wurtzite AlN with 16.7% In on the cation sublattice, (0001) film, ε$_{xx}$ = ε$_{yy}$ = -3%, single SQS cell (Al$_{40}$In$_{8}$N$_{48}$); r²SCAN+rVV10 (remark: not checked against measurements); piezoelectrically stiffened longitudinal sound velocity along the c axis 10.16 km s⁻¹
wurtzite ZnO with 33.3% Mg on the cation sublattice, (0001) film, ε$_{xx}$ = ε$_{yy}$ = +1%, single SQS cell (Zn$_{32}$Mg$_{16}$O$_{48}$); GGA-PBEsol (remark: not checked against measurements); piezoelectrically stiffened longitudinal sound velocity along the c axis 6.47 km s⁻¹
Ca-Si co-doped wurtzite GaN with 8.33% Ca and 8.33% Si on the cation sites, (0001) film, ε$_{xx}$ = ε$_{yy}$ = -2%, single SQS cell (Ga$_{40}$Ca$_{4}$Si$_{4}$N$_{48}$); DFT-LDA (remark: not checked against measurements); piezoelectrically stiffened longitudinal sound velocity along the c axis 8.15 km s⁻¹